| compound | space group | system | functional | remark | result |
|---|---|---|---|---|---|
| wurtzite cadmium sulphide | #186 | substitutional La impurity at the Cd site (La(Cd)), with the pure elements as reservoirs | rev-vdW-DF2 with HSE06 band edges | not checked against measurements | defect formation energy E^f for a mid-gap Fermi level -3.05 eV; lowest-formation-energy charge state at midgap 1 e |
| YAl3N4 | #8 | substitutional Ga impurity at the Al site (Ga(Al)), an ordered alloy, on the 2a site with 4 N neighbours at a mean 1.96 Å, with the pure elements as reservoirs | HSE06 | a lower state may be missing; not checked against measurements | defect formation energy E^f for a mid-gap Fermi level 1.68 eV; lowest-formation-energy charge state at midgap 0.00 e; defect formation energy at the valence band maximum (q = 0) 1.68 eV |
| ScAl7N8 | #8 | substitutional Ru impurity at the Al site (Ru(Al)), an ordered alloy, on the 2a site with 4 N neighbours at a mean 1.91 Å, with the pure elements as reservoirs | rev-vdW-DF2 with HSE06 band edges | not checked against measurements | defect formation energy E^f for a mid-gap Fermi level 6.10 eV; lowest-formation-energy charge state at midgap 1 e |
| cassiterite (tin dioxide) | - | substitutional Ir impurity at the Sn site (Ir(Sn)), with the pure elements as reservoirs | rev-vdW-DF2 with HSE06 band edges | not checked against measurements | defect formation energy E^f for a mid-gap Fermi level 2.44 eV; lowest-formation-energy charge state at midgap 1 e |
| ZnO (zinc oxide) | - | Co at an interstitial site (Co(i)), with the pure elements as reservoirs | r2SCAN with HSE06 band edges | a lower state may be missing; not checked against measurements | defect formation energy E^f for a mid-gap Fermi level 1.51 eV; lowest-formation-energy charge state at midgap 2 e |
| 4H-silicon carbide | - | substitutional B impurity at the C site (B(C)), on the 2a site with 4 Si neighbours at a mean 1.89 Å, with the pure elements as reservoirs | HSE06 | not checked against measurements | defect formation energy E^f for a mid-gap Fermi level 1.73 eV; lowest-formation-energy charge state at midgap -1 e; defect formation energy at the valence band maximum (q = +1) 2.55 eV; defect formation energy at the valence band maximum (q = 0) 2.70 eV; defect formation energy at the valence band maximum (q = -1) 3.30 eV |
| ZnTe (zinc telluride) | - | substitutional Ge impurity at the Te site (Ge(Te)), with the pure elements as reservoirs | HSE06 | not checked against measurements | defect formation energy E^f for a mid-gap Fermi level 2.86 eV; lowest-formation-energy charge state at midgap -1 e; defect formation energy at the valence band maximum (q = +1) 3.10 eV; defect formation energy at the valence band maximum (q = 0) 3.42 eV; defect formation energy at the valence band maximum (q = -1) 4.03 eV; defect formation energy at the valence band maximum (q = -2) 5.24 eV |
| wurtzite cadmium selenide | #186 | substitutional Hf impurity at the Cd site (Hf(Cd)), with the pure elements as reservoirs | rev-vdW-DF2 with HSE06 band edges | not checked against measurements | defect formation energy E^f for a mid-gap Fermi level -1.25 eV; lowest-formation-energy charge state at midgap 2 e |
| InP (indium phosphide) | - | substitutional O impurity at the P site (O(P)), with the pure elements as reservoirs | HSE06 | not checked against measurements | defect formation energy E^f for a mid-gap Fermi level -0.49 eV; lowest-formation-energy charge state at midgap 1 e; defect formation energy at the valence band maximum (q = +1) -1.20 eV; defect formation energy at the valence band maximum (q = -1) 1.11 eV |
| Al7BN8 | #8 | P at an interstitial site (P(i)), an ordered alloy, with the pure elements as reservoirs | r2SCAN with HSE06 band edges | a lower state may be missing; an unsure finite-size correction; not checked against measurements | defect formation energy E^f for a mid-gap Fermi level 4.02 eV; lowest-formation-energy charge state at midgap 3 e |
| Ge4Se3S | #2 | C at an interstitial site (C(i)), an ordered alloy, with the pure elements as reservoirs | HSE06 | a lower state may be missing; not checked against measurements | defect formation energy E^f for a mid-gap Fermi level 3.03 eV; lowest-formation-energy charge state at midgap -2 e; defect formation energy at the valence band maximum (q = +2) 2.88 eV; defect formation energy at the valence band maximum (q = 0) 3.44 eV; defect formation energy at the valence band maximum (q = -2) 4.50 eV |
| MgO | Fm-3m | C on Mg's site, with the pure elements as reservoirs | r2SCAN with HSE06 band edges | not checked against measurements | defect formation energy E^f for a mid-gap Fermi level 9.16 eV; lowest-formation-energy charge state at midgap 1 e |
| CaF2 (calcium fluoride) | #225 | Ni at an interstitial site (Ni(i)), with the pure elements as reservoirs | rev-vdW-DF2 with HSE06 band edges | a lower state may be missing; not checked against measurements | defect formation energy E^f for a mid-gap Fermi level 3.85 eV; lowest-formation-energy charge state at midgap 1 e |
| alpha-tin monoxide | #129 | substitutional Ag impurity at the Sn site (Ag(Sn)), with the pure elements as reservoirs | r2SCAN+rVV10 with HSE06 band edges | an unsure finite-size correction; not converged with the cell's size; not checked against measurements | defect formation energy E^f for a mid-gap Fermi level 1.55 eV; lowest-formation-energy charge state at midgap -1 e |
| HfO2 | Pca21 | Cu on Hf's site, with the pure elements as reservoirs | r2SCAN with HSE06 band edges | not checked against measurements | defect formation energy E^f for a mid-gap Fermi level 9.03 eV; lowest-formation-energy charge state at midgap -2 e |
| PbZrO3 (PZO) | #55 | substitutional Ca impurity at the Zr site (Ca(Zr)), with the pure elements as reservoirs | rev-vdW-DF2 with HSE06 band edges | not checked against measurements | defect formation energy E^f for a mid-gap Fermi level 2.76 eV; lowest-formation-energy charge state at midgap -2 e |
| ZrO2 (zirconium dioxide) | #29 | substitutional As impurity at the Zr site (As(Zr)), with the pure elements as reservoirs | r2SCAN with HSE06 band edges | not checked against measurements | defect formation energy E^f for a mid-gap Fermi level 8.33 eV; lowest-formation-energy charge state at midgap -1 e |
| α-germanium telluride | #160 | Mg at an interstitial site (Mg(i)), with the pure elements as reservoirs | HSE06 | a lower state may be missing; not checked against measurements | defect formation energy E^f for a mid-gap Fermi level 0.57 eV; lowest-formation-energy charge state at midgap 2 e; defect formation energy at the valence band maximum (q = +2) -0.16 eV; defect formation energy at the valence band maximum (q = 0) 1.14 eV |
| alpha-quartz silica | - | K at an interstitial site (K(i)), with the pure elements as reservoirs | rev-vdW-DF2 with HSE06 band edges | a lower state may be missing; not checked against measurements | defect formation energy E^f for a mid-gap Fermi level -0.10 eV; lowest-formation-energy charge state at midgap 1 e |
| In3AlAs4 | #215 | substitutional W impurity at the Al site (W(Al)), an ordered alloy, with the pure elements as reservoirs | rev-vdW-DF2 with HSE06 band edges | not checked against measurements | defect formation energy E^f for a mid-gap Fermi level 3.40 eV; lowest-formation-energy charge state at midgap 1 e |
| zircon-type ZrSiO4 | - | W at an interstitial site (W(i)), with the pure elements as reservoirs | HSE06 | a lower state may be missing; a hybrid suits this metal reservoir poorly; not checked against measurements | defect formation energy E^f for a mid-gap Fermi level 6.00 eV; lowest-formation-energy charge state at midgap 2 e; defect formation energy at the valence band maximum (q = +5) -9.01 eV; defect formation energy at the valence band maximum (q = +3) -3.59 eV; defect formation energy at the valence band maximum (q = +2) -0.45 eV; defect formation energy at the valence band maximum (q = +1) 3.77 eV |
| cubic yttria | #206 | Cl at an interstitial site (Cl(i)), with the pure elements as reservoirs | rev-vdW-DF2 with HSE06 band edges | a lower state may be missing; the guest may have taken a host atom's site; not checked against measurements | defect formation energy E^f for a mid-gap Fermi level 0.50 eV; lowest-formation-energy charge state at midgap -1 e |
| zinc-blende GaP | F-43m | Sb on P's site, with the pure elements as reservoirs | rev-vdW-DF2 with HSE06 band edges | not checked against measurements | defect formation energy E^f for a mid-gap Fermi level 1.23 eV; lowest-formation-energy charge state at midgap 0.00 e |
| bixbyite indium(III) oxide | - | substitutional W impurity at the In site (W(In)), on the 24d site with 6 O neighbours at a mean 2.19 Å, with the pure elements as reservoirs | rev-vdW-DF2 with HSE06 band edges | a lower state may be missing; not checked against measurements | defect formation energy E^f for a mid-gap Fermi level -4.19 eV; lowest-formation-energy charge state at midgap 3 e |
| GeSi3 | #115 | P at an interstitial site (P(i)), an ordered alloy, with the pure elements as reservoirs | rev-vdW-DF2 with HSE06 band edges | a lower state may be missing; not checked against measurements | defect formation energy E^f for a mid-gap Fermi level 3.00 eV; lowest-formation-energy charge state at midgap 1 e |
| 1T-hafnium disulfide | #164 | substitutional N impurity at the S site (N(S)), with the pure elements as reservoirs | HSE06 | not checked against measurements | defect formation energy E^f for a mid-gap Fermi level 1.25 eV; lowest-formation-energy charge state at midgap -1 e; defect formation energy at the valence band maximum (q = -1) 2.17 eV |
| alpha-silicon nitride | #159 | substitutional Ta impurity at the Si site (Ta(Si)), on the 6c site with 4 N neighbours at a mean 1.74 Å, with the pure elements as reservoirs | HSE06 | a hybrid suits this metal reservoir poorly; not checked against measurements | defect formation energy E^f for a mid-gap Fermi level 2.38 eV; lowest-formation-energy charge state at midgap 1 e; defect formation energy at the valence band maximum (q = +1) -0.68 eV; defect formation energy at the valence band maximum (q = 0) 2.77 eV; defect formation energy at the valence band maximum (q = -1) 7.22 eV; defect formation energy at the valence band maximum (q = -3) 17.85 eV |
| sinoite (disilicon dinitride oxide) | - | substitutional B impurity at the Si site (B(Si)), with the pure elements as reservoirs | r2SCAN with HSE06 band edges | not checked against measurements | defect formation energy E^f for a mid-gap Fermi level 1.55 eV; lowest-formation-energy charge state at midgap -1 e |
| α-tellurium dioxide | - | Al at an interstitial site (Al(i)), with the pure elements as reservoirs | r2SCAN with HSE06 band edges | a lower state may be missing; not checked against measurements | defect formation energy E^f for a mid-gap Fermi level -2.81 eV; lowest-formation-energy charge state at midgap 3 e |
| rutile germania | #136 | substitutional Pb impurity at the Ge site (Pb(Ge)), with the pure elements as reservoirs | HSE06 | not checked against measurements | defect formation energy E^f for a mid-gap Fermi level 4.20 eV; lowest-formation-energy charge state at midgap 0.00 e; defect formation energy at the valence band maximum (q = 0) 4.20 eV |
| Si (silicon) | - | substitutional Sb (Sb(Si)), with the pure elements as reservoirs | r2SCAN with HSE06 band edges | not checked against measurements | defect formation energy E^f for a mid-gap Fermi level 0.68 eV; lowest-formation-energy charge state at midgap 1 e |
| β-gallium(III) oxide | - | As at an interstitial site (As(i)), with the pure elements as reservoirs | r2SCAN with HSE06 band edges | a lower state may be missing; an unsure finite-size correction; not checked against measurements | defect formation energy E^f for a mid-gap Fermi level 3.19 eV; lowest-formation-energy charge state at midgap 3 e |